Q: What does GGA-PBEsol give for monoclinic Ba2Ir2Al7Cd (P2/m, no. 10) (remark: without LO-TO splitting)?
A: The highest zone-center phonon frequency is 467 cm⁻¹.